Relaxed structures from a DFT study of these cases:
- an N vacancy with added H near the interface of Si3N4 on the polar faces of GaN
- an N vacancy near the interface of Si3N4 on the polar faces of GaN

They can include metastable forms and reference structures, such as a clean host or a free molecule. Learned potentials proposed many of the starting structures, and made any amorphous part.

A periodic cell (Ga75H22N145Si50, charge +2), relaxed in r2SCAN:
292
Lattice="11.4786 0 0 -0.4415 11.4701 0 -0.2932 -0.2245 23.9293" pbc="T T T"
H 7.259 10.252 0.064
N 10.165 1.238 0.437
N 0.034 6.63 0.547
N 9.188 4.404 0.681
N 1.689 0.428 0.848
N 6.996 1.986 0.8
N 3.834 2.712 0.836
N 0.762 3.569 0.829
N 6.124 4.993 0.762
N 2.183 8.858 0.847
N 10.542 9.632 0.781
N 4.304 11.084 0.793
N 3.062 5.78 0.893
N 5.28 8.084 0.932
N 8.295 7.362 0.957
N 7.422 10.405 1.054
Ga 8.75 2.503 1.22
Ga 0.412 1.686 1.333
Ga 10.138 7.833 1.33
Ga 9.249 10.987 1.27
Ga 6.519 0.291 1.394
Ga 3.376 0.902 1.442
Ga 5.678 3.184 1.377
Ga 2.578 4.079 1.449
Ga 10.953 4.876 1.406
Ga 7.845 5.546 1.437
Ga 4.756 6.267 1.413
Ga 1.779 7.031 1.354
Ga 0.846 10.18 1.375
Ga 3.928 9.335 1.513
Ga 7.001 8.624 1.582
N 0.389 1.753 3.322
N 8.803 2.485 3.262
N 5.627 3.281 3.35
N 10.968 4.829 3.334
N 10.098 7.84 3.308
N 9.274 10.972 3.275
N 6.504 0.256 3.374
N 3.479 0.939 3.402
N 2.566 3.992 3.399
N 7.873 5.482 3.364
N 4.786 6.305 3.418
N 1.687 7.09 3.35
N 0.809 10.118 3.358
N 6.928 8.383 3.504
N 3.922 9.35 3.456
Ga 6.992 2.078 3.937
Ga 1.688 0.446 3.978
Ga 10.156 1.292 3.988
Ga 3.889 2.729 4.019
Ga 0.809 3.516 3.993
Ga 9.227 4.237 3.975
Ga 6.092 5.025 4.009
Ga 2.994 5.785 3.964
Ga -0.048 6.592 4.011
Ga 8.413 7.197 4.011
Ga 2.104 8.857 4.013
Ga 10.536 9.63 3.978
Ga 7.572 10.891 4.051
Ga 4.338 11.159 4.055
Ga 5.124 8.015 4.2
H 7.21 9.072 4.192
N 10.092 1.219 5.947
N 7.007 1.99 5.913
N 0.806 3.508 5.948
N 9.214 4.27 5.927
N 3.009 5.804 5.937
N 8.334 7.333 5.943
N 10.528 9.639 5.932
N 7.453 10.426 5.915
N 1.686 0.451 5.954
N 3.901 2.738 5.971
N 6.117 5.035 5.952
N -0.074 6.578 5.957
N 2.132 8.863 5.963
N 4.351 11.152 5.993
Ga 6.544 0.23 6.621
Ga 3.431 0.972 6.63
Ga 0.384 1.732 6.634
Ga 8.765 2.492 6.593
Ga 5.665 3.231 6.602
Ga 2.566 4.005 6.61
Ga 10.978 4.781 6.598
Ga 7.887 5.533 6.578
Ga 4.755 6.216 6.606
Ga 1.698 7.077 6.604
Ga 10.112 7.873 6.614
Ga 7.043 8.628 6.573
Ga 3.846 9.411 6.619
Ga 0.804 10.155 6.632
Ga 9.251 10.914 6.633
N 8.757 2.493 8.534
N 5.664 3.236 8.539
N 10.991 4.786 8.54
N 7.878 5.561 8.498
N 4.788 6.297 8.517
N 1.712 7.084 8.532
N 10.103 7.903 8.547
N 6.982 8.628 8.479
N 3.899 9.345 8.524
N 6.548 0.195 8.555
N 3.445 0.96 8.572
N 0.388 1.723 8.594
N 2.578 4.015 8.556
N 0.816 10.142 8.588
N 9.211 10.903 8.568
Ga 9.209 4.295 9.14
Ga 8.336 7.344 9.125
Ga 10.086 1.228 9.21
Ga 6.995 1.984 9.204
Ga 3.895 2.746 9.232
Ga 6.133 5.01 9.168
Ga 3 5.795 9.209
Ga -0.06 6.593 9.151
Ga 5.23 8.079 9.152
Ga 2.124 8.849 9.234
Ga 7.442 10.406 9.201
Ga 4.318 11.144 9.187
Ga 1.704 0.437 9.296
Ga 0.831 3.51 9.257
Ga 10.546 9.675 9.306
N 8.337 7.378 11.026
N 10.059 1.238 11.137
N 9.195 4.339 11.052
N 6.136 4.982 11.103
N 3.006 5.798 11.14
N -0.062 6.631 11.059
N 5.245 8.043 11.067
N 7.426 10.39 11.15
N 4.276 11.085 11.107
N 6.99 1.959 11.155
N 3.894 2.75 11.173
N 0.827 3.523 11.241
N 2.149 8.828 11.175
N 1.711 0.42 11.258
N 10.551 9.739 11.317
Ga 6.472 0.155 11.725
Ga 8.773 2.563 11.708
Ga 10.959 4.863 11.668
Ga 7.868 5.621 11.724
Ga 4.795 6.247 11.717
Ga 10.089 7.893 11.74
Ga 6.996 8.585 11.714
Ga 5.663 3.212 11.791
Ga 1.673 7.046 11.825
Ga 3.932 9.278 11.768
Ga 3.479 0.956 11.874
Ga 0.349 1.705 11.861
Ga 2.603 4.046 11.937
Ga 9.124 10.998 11.89
Ga 0.93 10.098 12.025
H 3.708 1.092 13.442
H 0.21 1.504 13.394
N 6.105 -0.003 13.551
N 8.945 2.947 13.552
N 10.793 5.195 13.59
N 8.081 5.773 13.631
N 5.016 6.097 13.602
N 9.996 7.816 13.63
N 6.983 8.278 13.592
N 1.402 7.121 13.738
N 4.061 8.678 13.74
N 2.954 4.272 13.801
N 9.032 -0.02 13.926
N 5.584 3.126 13.867
H -0.016 4.53 14.015
N 1.566 9.808 13.953
H 6.556 3.379 14.086
Si 9.149 4.569 14.088
H 4.264 9.612 14.131
Si 8.401 7.416 14.156
Si 5.497 7.604 14.202
Si -0.218 6.832 14.272
Si 4.559 4.644 14.364
H 0.451 2.653 14.46
Si 2.383 8.329 14.486
H 9.331 10.956 14.483
Si 5.619 1.325 14.597
Si 6.966 11.16 14.621
Si 8.844 1.708 14.714
N 0.552 3.398 15.152
N 7.27 1.361 15.285
Si 2.177 3.9 15.273
Si 0.896 10.593 15.251
N 1.525 0.8 15.503
N 10.67 10.638 15.673
N 3.373 2.733 15.849
N 9.202 4.32 15.753
N 4.664 0.454 15.905
N 10.103 1.83 15.907
N 5.695 7.641 15.909
N 8.469 7.851 15.859
N 6.592 10.163 15.929
N -0.386 6.783 16.017
N 4.715 4.826 16.091
Si 10.616 3.455 16.179
N 2.807 8.035 16.168
Si -0.098 0.797 16.281
Si 3.024 1.17 16.28
H 9.035 5.106 16.368
N 1.956 5.249 16.401
Si 7.04 8.578 16.45
Si 9.805 7.577 16.902
Si 4.376 7.92 16.905
N 1.288 10.018 16.89
Si 5.274 10.855 16.923
Si 4.544 3.333 16.987
H 6.434 2.057 17.079
Si 3.45 5.385 17.207
Si 0.503 5.746 17.157
Si -0.364 10.187 17.295
N 4.249 9.57 17.532
N 11.075 4.204 17.619
Si 2.512 9.163 17.603
N 5.7 2.353 17.729
N 2.599 1.341 17.93
H 6.805 6.04 17.851
N 10.303 8.908 17.943
N -0.142 0.306 18.002
N 9.395 6.428 18.094
N 4.065 6.691 18.106
N 6.856 0.108 18.179
N 3.502 3.993 18.204
N 7.086 8.757 18.161
H 2.05 0.6 18.339
H 8.747 2.132 18.64
N 0.604 6.742 18.594
Si 7.926 5.985 18.802
Si 2.673 2.721 18.936
Si 7.374 10.35 18.888
N 9.641 2.197 19.122
Si 10.062 3.879 19.055
Si 5.92 1.262 19.158
N 8.355 4.419 19.343
N 2.11 8.845 19.339
Si 10.361 0.676 19.409
Si 10.564 6.506 19.377
N 8.98 10.663 19.509
Si 10.112 9.289 19.645
Si 6.501 8.115 19.724
Si 4.275 6.27 19.828
Si 1.607 7.263 19.941
N 4.983 -0.077 19.967
N 1.296 3.02 19.965
N 3.805 2.293 20.135
N 10.926 4.971 20.085
N 5.428 4.895 20.182
N 2.565 5.853 20.276
N 7.497 6.853 20.26
N 9.897 7.767 20.328
N 4.894 7.916 20.28
N 6.642 9.743 20.329
N 6.399 2.463 20.381
Si 7.113 4.029 20.436
N 2.145 0.309 20.515
Si 1.128 4.649 20.607
N -0.028 9.881 20.604
Si 1.716 10.055 20.586
Si 3.777 0.731 20.8
Si 4.894 3.359 20.758
Si 4.782 9.721 20.809
Si 1.131 1.591 21.048
N 10.988 0.932 21.131
H -0.388 10.694 21.119
Si 8.69 7.37 21.478
H 0.166 8.232 21.525
N 0.707 7.368 21.569
N 3.136 9.861 21.689
Si 7.258 10.084 21.926
N 8.363 0.276 22.154
N 7.36 4.302 22.18
N 0.78 4.828 22.324
H 7.552 0.838 22.438
N 4.514 3.632 22.421
N 9.546 6.027 22.376
N 8.199 8.736 22.354
N 5.532 10.132 22.426
N 4.074 0.927 22.485
Si 9.804 1.26 22.47
N 1.67 2.291 22.54
N 10.117 3.032 22.517
H 5.483 6.134 22.57
Si -0.161 6.236 22.636
Si 8.969 4.397 22.825
Si 5.779 4.732 22.927
Si 3.422 2.399 23.036
Si 0.379 3.35 23.03
Si 4.044 10.811 22.955
H 10.181 9.384 23.687
H 5.035 7.925 23.841
H 1.963 8.639 23.753
H 7.937 7.312 23.874

A periodic cell (Ga75H22N145Si50, charge +2), relaxed in r2SCAN:
292
Lattice="11.4786 0 0 -0.4415 11.4701 0 -0.2932 -0.2245 23.9293" pbc="T T T"
H 7.227 10.297 0.034
N 10.157 1.243 0.445
N 0.032 6.637 0.552
N 9.184 4.413 0.692
N 6.991 1.986 0.806
N 3.835 2.724 0.844
N 0.761 3.575 0.842
N 6.128 4.999 0.773
N 2.171 8.867 0.846
N 10.537 9.642 0.778
N 4.298 11.097 0.792
N 1.681 0.443 0.854
N 3.062 5.789 0.916
N 8.299 7.369 0.94
N 5.263 8.092 0.909
N 7.412 10.414 1.021
Ga 8.741 2.51 1.236
Ga 10.134 7.847 1.335
Ga 9.232 10.985 1.292
Ga 6.521 0.292 1.426
Ga 3.37 0.913 1.446
Ga 0.396 1.691 1.351
Ga 5.684 3.188 1.397
Ga 10.95 4.885 1.414
Ga 4.761 6.278 1.412
Ga 1.775 7.042 1.362
Ga 0.836 10.193 1.375
Ga 2.577 4.085 1.461
Ga 7.847 5.567 1.452
Ga 3.919 9.349 1.5
Ga 6.994 8.626 1.561
N 0.352 1.754 3.338
N 8.793 2.516 3.27
N 10.964 4.843 3.342
N 10.1 7.857 3.312
N 9.224 10.951 3.284
N 6.522 0.221 3.388
N 3.467 0.961 3.406
N 5.646 3.282 3.369
N 2.565 4.013 3.413
N 7.873 5.561 3.384
N 4.817 6.349 3.426
N 1.682 7.103 3.358
N 3.913 9.37 3.445
N 0.809 10.134 3.361
N 6.997 8.632 3.487
Ga 7.008 2.018 3.936
Ga 1.674 0.463 3.973
Ga 10.089 1.249 3.978
Ga 3.896 2.747 4.018
Ga 0.797 3.518 3.99
Ga 9.211 4.274 3.971
Ga 6.106 5.039 4.008
Ga 3.011 5.817 3.955
Ga -0.061 6.609 4.009
Ga 8.355 7.34 3.999
Ga 2.106 8.872 4.005
Ga 10.524 9.658 3.959
Ga 7.459 10.475 3.961
Ga 4.341 11.184 4.037
Ga 5.231 8.105 4.083
N 6.999 2.009 5.921
N 9.209 4.287 5.935
N 3.015 5.825 5.938
N 10.515 9.648 5.932
N 7.428 10.447 5.916
N 1.679 0.462 5.957
N 10.081 1.222 5.951
N 3.899 2.756 5.977
N 0.803 3.518 5.953
N 6.119 5.052 5.965
N -0.087 6.594 5.967
N 8.287 7.375 5.965
N 2.123 8.879 5.961
N 4.34 11.176 5.989
Ga 6.873 8.668 6.375
Ga 6.553 0.24 6.589
Ga 3.424 0.988 6.621
Ga 0.367 1.736 6.619
Ga 8.758 2.495 6.571
Ga 5.667 3.243 6.595
Ga 2.563 4.019 6.598
Ga 10.975 4.792 6.588
Ga 7.891 5.565 6.552
Ga 4.758 6.229 6.601
Ga 1.695 7.094 6.587
Ga 10.077 7.89 6.589
Ga 3.823 9.448 6.612
Ga 0.784 10.169 6.62
Ga 9.201 10.91 6.596
H 7.28 7.878 8.428
N 6.763 8.747 8.353
N 6.535 0.201 8.55
N 8.752 2.467 8.527
N 5.668 3.253 8.544
N 10.996 4.785 8.546
N 7.9 5.543 8.503
N 4.797 6.304 8.524
N 1.75 7.094 8.526
N 10.168 7.897 8.549
N 3.84 9.382 8.525
N 3.438 0.977 8.572
N 0.379 1.724 8.593
N 2.576 4.021 8.554
N 0.795 10.154 8.588
N 9.2 10.883 8.559
Ga 9.233 4.22 9.138
Ga 0.028 6.57 9.15
Ga 10.085 1.207 9.199
Ga 6.984 1.982 9.198
Ga 3.896 2.755 9.227
Ga 6.133 5.017 9.182
Ga 3.013 5.788 9.208
Ga 5.107 8.099 9.164
Ga 2.096 8.872 9.238
Ga 7.436 10.428 9.185
Ga 4.308 11.165 9.184
Ga 1.7 0.447 9.289
Ga 0.837 3.499 9.254
Ga 8.708 7.037 9.314
Ga 10.542 9.693 9.315
N 10.056 1.233 11.133
N 9.194 4.34 11.055
N 6.137 4.984 11.117
N 3.007 5.798 11.142
N -0.057 6.631 11.062
N 8.363 7.359 11.086
N 5.236 8.046 11.068
N 7.424 10.38 11.137
N 4.274 11.089 11.109
N 6.991 1.958 11.156
N 3.894 2.755 11.172
N 0.827 3.522 11.242
N 2.144 8.831 11.182
N 1.711 0.424 11.258
N 10.552 9.745 11.329
Ga 6.47 0.154 11.724
Ga 8.773 2.555 11.714
Ga 10.964 4.859 11.678
Ga 4.789 6.248 11.726
Ga 6.987 8.586 11.704
Ga 5.66 3.204 11.797
Ga 7.852 5.587 11.78
Ga 1.683 7.048 11.837
Ga 10.133 7.913 11.792
Ga 3.925 9.29 11.781
Ga 3.478 0.962 11.875
Ga 0.347 1.703 11.861
Ga 2.603 4.044 11.943
Ga 9.118 11 11.896
Ga 0.938 10.11 12.037
H 3.705 1.094 13.442
H 0.204 1.501 13.393
N 6.11 -0.003 13.552
N 8.953 2.946 13.555
N 10.8 5.192 13.599
N 5.019 6.098 13.607
N 6.991 8.266 13.581
N 8.088 5.765 13.663
N 1.408 7.121 13.747
N 10.007 7.812 13.66
N 4.066 8.681 13.745
N 2.955 4.275 13.804
N 9.037 -0.024 13.927
N 5.586 3.126 13.869
H -0.01 4.522 14.023
N 1.57 9.809 13.959
H 6.558 3.378 14.091
Si 9.162 4.561 14.109
H 4.269 9.613 14.142
Si 8.406 7.415 14.173
Si 5.502 7.605 14.207
Si -0.206 6.824 14.294
Si 4.56 4.644 14.371
H 0.459 2.646 14.472
Si 2.388 8.331 14.496
H 9.336 10.953 14.485
Si 5.622 1.324 14.603
Si 6.97 11.161 14.625
Si 8.851 1.707 14.721
N 0.557 3.397 15.158
N 7.275 1.361 15.285
Si 2.181 3.901 15.28
Si 0.9 10.593 15.259
N 1.529 0.8 15.507
N 10.675 10.636 15.679
N 3.378 2.734 15.849
N 9.211 4.311 15.769
N 4.668 0.454 15.907
N 10.11 1.826 15.91
N 5.7 7.644 15.911
N 8.472 7.853 15.868
N 6.596 10.163 15.93
N -0.382 6.777 16.031
N 4.718 4.828 16.094
Si 10.626 3.448 16.194
N 2.812 8.036 16.173
Si -0.093 0.793 16.291
Si 3.027 1.172 16.285
H 9.04 5.095 16.387
N 1.96 5.252 16.403
Si 7.044 8.581 16.46
Si 9.81 7.576 16.914
Si 4.381 7.921 16.911
N 1.293 10.016 16.895
Si 5.279 10.858 16.931
Si 4.546 3.335 16.992
H 6.44 2.063 17.087
Si 3.454 5.389 17.212
Si 0.509 5.742 17.172
Si -0.36 10.186 17.304
N 4.253 9.572 17.534
N 11.085 4.2 17.63
Si 2.516 9.164 17.614
N 5.702 2.355 17.732
N 2.599 1.347 17.932
H 6.814 6.038 17.852
N 10.306 8.908 17.949
N -0.137 0.306 18.008
N 9.401 6.425 18.1
N 4.071 6.693 18.109
N 6.858 0.112 18.181
N 3.501 3.995 18.204
N 7.089 8.761 18.167
H 2.056 0.604 18.346
N 0.61 6.742 18.601
H 8.741 2.135 18.669
Si 7.93 5.984 18.81
Si 2.675 2.725 18.944
Si 7.377 10.355 18.894
N 9.649 2.198 19.124
Si 10.067 3.879 19.069
Si 5.918 1.267 19.165
N 2.112 8.848 19.345
Si 10.367 0.677 19.422
N 8.361 4.419 19.352
Si 10.57 6.506 19.386
N 8.984 10.665 19.511
Si 6.505 8.119 19.733
Si 10.115 9.291 19.654
Si 4.281 6.272 19.837
N 4.982 -0.074 19.966
N 1.303 3.024 19.973
Si 1.612 7.265 19.952
N 3.817 2.295 20.13
N 10.934 4.973 20.092
N 5.433 4.897 20.181
N 2.571 5.856 20.282
N 7.502 6.856 20.262
N 9.902 7.767 20.33
N 4.896 7.919 20.285
N 6.644 9.748 20.331
N 6.404 2.466 20.384
Si 7.118 4.031 20.447
N 2.146 0.316 20.517
Si 1.134 4.651 20.62
N -0.025 9.885 20.608
Si 1.72 10.061 20.593
Si 3.779 0.736 20.804
Si 4.899 3.363 20.764
Si 4.784 9.728 20.815
N 10.991 0.935 21.141
Si 1.133 1.595 21.059
H -0.385 10.697 21.125
Si 8.696 7.372 21.482
H 0.17 8.235 21.53
N 0.71 7.37 21.574
N 3.138 9.871 21.691
Si 7.263 10.091 21.928
N 8.365 0.284 22.151
N 7.362 4.305 22.188
N 0.784 4.832 22.334
N 8.207 8.743 22.344
N 4.517 3.639 22.425
N 9.55 6.029 22.378
N 5.532 10.141 22.423
H 7.556 0.838 22.459
N 4.077 0.938 22.485
Si 9.803 1.263 22.489
N 1.673 2.298 22.548
N 10.12 3.038 22.527
H 5.489 6.134 22.574
Si -0.159 6.239 22.647
Si 8.97 4.401 22.838
Si 5.784 4.733 22.94
Si 3.426 2.407 23.046
Si 0.38 3.354 23.043
Si 4.048 10.823 22.962
H 10.173 9.395 23.685
H 5.009 7.928 23.818
H 1.946 8.644 23.752
H 7.947 7.312 23.857

A periodic cell (Ga75H22N145Si50, charge +2), relaxed in r2SCAN:
292
Lattice="11.4786 0 0 -0.4415 11.4701 0 -0.2932 -0.2245 23.9293" pbc="T T T"
H 7.232 10.287 0.036
N 10.156 1.236 0.446
N 0.031 6.633 0.548
N 9.183 4.407 0.688
N 6.991 1.973 0.809
N 3.835 2.718 0.842
N 0.759 3.57 0.838
N 6.127 4.99 0.769
N 2.168 8.862 0.84
N 10.536 9.639 0.781
N 4.3 11.092 0.791
N 1.682 0.437 0.856
N 3.058 5.782 0.909
N 8.298 7.364 0.938
N 5.263 8.085 0.912
N 7.412 10.404 1.025
Ga 8.741 2.503 1.236
Ga 0.396 1.686 1.349
Ga 10.134 7.842 1.333
Ga 9.23 10.979 1.3
Ga 6.524 0.28 1.435
Ga 3.372 0.907 1.446
Ga 5.685 3.178 1.394
Ga 10.949 4.879 1.411
Ga 7.847 5.561 1.446
Ga 4.758 6.267 1.4
Ga 1.773 7.037 1.36
Ga 0.836 10.187 1.377
Ga 2.575 4.079 1.458
Ga 3.914 9.345 1.491
Ga 6.997 8.619 1.565
N 0.351 1.746 3.336
N 8.795 2.508 3.266
N 10.965 4.837 3.337
N 10.1 7.852 3.308
N 9.216 10.94 3.294
N 6.529 0.203 3.401
N 3.472 0.952 3.407
N 5.648 3.269 3.366
N 2.565 4.005 3.409
N 7.874 5.552 3.376
N 4.812 6.332 3.419
N 1.685 7.098 3.356
N 3.91 9.367 3.439
N 0.813 10.125 3.363
N 6.992 8.616 3.497
Ga 7.013 2.006 3.937
Ga 1.675 0.458 3.97
Ga 10.088 1.242 3.98
Ga 3.896 2.74 4.015
Ga 0.796 3.512 3.988
Ga 9.212 4.266 3.968
Ga 6.11 5.026 4.001
Ga 3.006 5.808 3.957
Ga -0.06 6.603 4.004
Ga 8.359 7.327 3.998
Ga 5.224 8.092 4.028
Ga 2.106 8.864 4.015
Ga 10.526 9.652 3.961
Ga 7.458 10.449 3.989
Ga 4.345 11.177 4.047
N 7.004 1.993 5.92
N 0.807 3.517 5.949
N 9.212 4.277 5.927
N 3.018 5.819 5.939
N 8.327 7.343 5.949
N 10.528 9.65 5.928
N 1.681 0.462 5.952
N 10.085 1.223 5.951
N 3.899 2.745 5.971
N 6.118 5.047 5.952
N -0.072 6.587 5.957
N 2.153 8.875 5.975
N 7.442 10.416 5.953
N 4.347 11.143 6.002
Ga 7.037 8.641 6.548
Ga 6.558 0.223 6.593
Ga 3.428 0.971 6.61
Ga 0.371 1.738 6.617
Ga 8.761 2.495 6.578
Ga 5.666 3.232 6.58
Ga 2.567 4.016 6.597
Ga 10.977 4.789 6.585
Ga 7.892 5.545 6.559
Ga 4.766 6.25 6.574
Ga 1.7 7.09 6.59
Ga 10.112 7.887 6.591
Ga 3.931 9.345 6.561
Ga 0.804 10.166 6.612
Ga 9.222 10.918 6.609
N 8.751 2.498 8.531
N 5.659 3.206 8.529
N 10.99 4.795 8.536
N 7.881 5.562 8.498
N 4.798 6.232 8.51
N 1.719 7.103 8.531
N 10.137 7.913 8.538
N 7.043 8.617 8.484
N 3.737 9.507 8.511
N 6.534 0.192 8.553
N 3.405 1.02 8.562
N 0.372 1.741 8.589
N 2.568 4.045 8.553
N 0.764 10.179 8.578
N 9.187 10.914 8.566
Ga 9.216 4.289 9.134
Ga -0.049 6.59 9.143
Ga 8.421 7.323 9.123
Ga 10.077 1.233 9.2
Ga 7.001 1.972 9.196
Ga 3.876 2.781 9.227
Ga 0.825 3.519 9.247
Ga 6.165 4.928 9.166
Ga 2.989 5.81 9.217
Ga 5.588 7.741 9.246
Ga 2.006 8.877 9.237
H 4.281 9.044 9.232
Ga 7.431 10.418 9.206
Ga 4.293 11.276 9.184
Ga 1.679 0.463 9.288
Ga 10.514 9.7 9.3
N 9.196 4.343 11.05
N 8.34 7.38 11.026
N 10.056 1.244 11.134
N 6.138 4.98 11.104
N 3.003 5.806 11.147
N -0.061 6.635 11.055
N 5.258 8.032 11.069
N 4.274 11.095 11.101
N 6.989 1.961 11.154
N 3.891 2.759 11.172
N 0.825 3.529 11.238
N 2.139 8.836 11.171
N 7.422 10.398 11.158
N 1.705 0.427 11.254
N 10.544 9.745 11.32
Ga 6.469 0.163 11.732
Ga 8.772 2.567 11.707
Ga 10.958 4.867 11.668
Ga 7.874 5.62 11.729
Ga 4.782 6.22 11.743
Ga 10.097 7.899 11.746
Ga 7.025 8.604 11.739
Ga 5.66 3.204 11.798
Ga 1.668 7.052 11.83
Ga 3.92 9.291 11.762
Ga 3.467 0.966 11.878
Ga 0.343 1.713 11.859
Ga 2.595 4.047 11.943
Ga 9.124 11.01 11.896
Ga 0.922 10.112 12.032
H 3.69 1.092 13.441
H 0.208 1.508 13.392
N 6.102 -0.001 13.556
N 8.945 2.949 13.551
N 10.795 5.197 13.59
N 8.083 5.773 13.634
N 5.021 6.093 13.613
N 9.998 7.816 13.633
N 6.987 8.275 13.598
N 1.402 7.126 13.739
N 4.066 8.679 13.722
N 2.955 4.276 13.803
N 9.033 -0.018 13.928
N 5.584 3.125 13.87
H -0.016 4.53 14.016
N 1.568 9.814 13.952
H 6.556 3.378 14.088
Si 9.152 4.569 14.092
H 4.271 9.612 14.115
Si 8.406 7.414 14.165
Si 5.5 7.604 14.208
Si -0.216 6.832 14.277
Si 4.559 4.638 14.375
H 0.453 2.652 14.464
Si 2.383 8.334 14.486
H 9.332 10.959 14.487
Si 5.622 1.327 14.609
Si 6.967 11.164 14.626
Si 8.847 1.712 14.717
N 0.552 3.402 15.151
N 7.273 1.364 15.287
Si 2.176 3.903 15.277
Si 0.896 10.596 15.254
N 1.525 0.803 15.504
N 10.671 10.64 15.674
N 3.375 2.736 15.849
N 9.204 4.321 15.755
N 4.664 0.456 15.908
N 10.106 1.832 15.907
N 5.696 7.646 15.909
N 8.47 7.852 15.862
N 6.593 10.165 15.93
N -0.385 6.783 16.019
N 4.716 4.827 16.097
Si 10.618 3.456 16.183
N 2.812 8.041 16.162
Si -0.098 0.798 16.287
Si 3.023 1.174 16.283
H 9.036 5.104 16.374
N 1.957 5.254 16.399
Si 7.042 8.582 16.455
Si 9.807 7.578 16.908
Si 4.377 7.922 16.908
N 1.289 10.017 16.889
Si 5.276 10.858 16.93
Si 4.542 3.335 16.994
H 6.438 2.065 17.087
Si 3.449 5.388 17.212
Si 0.504 5.746 17.162
Si -0.364 10.188 17.298
N 4.249 9.572 17.533
N 11.078 4.204 17.62
Si 2.512 9.166 17.609
N 5.699 2.355 17.732
H 6.811 6.038 17.847
N 2.595 1.346 17.93
N 10.303 8.909 17.944
N -0.141 0.307 18.004
N 9.398 6.426 18.094
N 4.064 6.695 18.106
N 6.855 0.112 18.18
N 3.496 3.995 18.204
N 7.086 8.76 18.163
H 2.051 0.603 18.343
N 0.606 6.744 18.594
H 8.741 2.134 18.664
Si 7.927 5.983 18.804
Si 2.671 2.723 18.943
Si 7.375 10.353 18.891
N 9.647 2.198 19.122
Si 10.064 3.879 19.061
Si 5.917 1.265 19.163
N 8.357 4.418 19.345
N 2.11 8.847 19.34
Si 10.364 0.677 19.419
Si 10.567 6.506 19.38
N 8.982 10.665 19.509
Si 10.113 9.29 19.65
Si 6.503 8.117 19.729
Si 4.277 6.271 19.833
Si 1.608 7.264 19.946
N 4.98 -0.075 19.964
N 1.298 3.021 19.971
N 3.813 2.293 20.129
N 10.931 4.972 20.085
N 5.429 4.896 20.179
N 2.567 5.855 20.278
N 7.499 6.853 20.258
N 9.899 7.765 20.326
N 4.894 7.917 20.281
N 6.642 9.746 20.329
N 6.402 2.465 20.382
Si 7.116 4.03 20.441
N 2.144 0.313 20.514
Si 1.13 4.649 20.616
N -0.027 9.883 20.605
Si 1.717 10.059 20.589
Si 3.777 0.733 20.802
Si 4.896 3.361 20.761
Si 4.782 9.726 20.812
N 10.989 0.932 21.138
Si 1.13 1.592 21.057
H -0.388 10.695 21.122
Si 8.694 7.369 21.478
H 0.166 8.232 21.527
N 0.707 7.368 21.569
N 3.137 9.868 21.688
Si 7.261 10.087 21.926
N 8.363 0.279 22.151
N 7.361 4.301 22.183
N 0.78 4.829 22.33
N 8.204 8.737 22.342
N 4.515 3.635 22.422
N 9.548 6.025 22.374
N 5.531 10.136 22.422
H 7.555 0.83 22.465
N 4.076 0.934 22.484
Si 9.802 1.257 22.487
N 1.672 2.294 22.545
N 10.119 3.032 22.524
H 5.488 6.129 22.574
Si -0.161 6.236 22.643
Si 8.969 4.396 22.834
Si 5.784 4.727 22.936
Si 3.424 2.403 23.044
Si 0.379 3.35 23.04
Si 4.048 10.82 22.96
H 1.941 8.639 23.747
H 10.172 9.398 23.688
H 5.015 7.925 23.821
H 7.945 7.313 23.856
